{"compound": "ordered SnSSe0.5Te0.5", "space_group": "P3m1, #156", "method": "PBE+D3(BJ)", "lattice constant a [Å]": 3.803, "lattice constant c [Å]": 11.99}
{"compound": "MoP", "space_group": "P-6m2", "system": "(11-20) surface, 8.1 Å film", "method": "DFT-PBE", "density of states within about 0.2 eV of the Fermi level [states/eV per atom]": 0.948}
{"compound": "(010) Ga3PAsSb surface", "space_group": "Cm, #8", "system": "8.1 Å thin film", "method": "PBE0@PBE", "calculated band gap [eV]": 2.22}
{"compound": "ordered Zn0.75Cd0.25As2", "space_group": "C222, #21", "system": "neutral missing Zn atom (site 2 of 2), 24-atom supercell, elemental reference states", "method": "DFT (r2SCAN)", "formation energy [eV]": 2.22}